GaHgInF6 [#149] / PET-MAD-S 1.6 (machine-learned potential) (remark: without LO-TO splitting) / highest phonon wavenumber at q = 0 (without LO–TO splitting): 507 1/cm
LaInS2 [#166] / MACE-MPA-0 (machine-learned potential) (remark: without LO-TO splitting) / highest phonon wavenumber at q = 0 (without LO–TO splitting): 249 1/cm
ScLuH4F2 [#139] / SevenNet-l3i5 (machine-learned potential) (remark: without LO-TO splitting) / highest phonon wavenumber at q = 0 (without LO–TO splitting): 2107 1/cm
Co3Pt2Ni3 [R3m] / EAM (force field) (remark: without LO-TO splitting) / highest phonon wavenumber at q = 0 (without LO–TO splitting): 297 1/cm